When CsLu3Cu2Te6 [C2/m] is calculated with r²SCAN+rVV10, the d_NN(Cu–Te) is 2.58 Å, the d_NN(Lu–Cu) is 2.87 Å, the d_NN(Lu–Te) is 2.97 Å and the d_NN(Cs–Te) is 3.96 Å.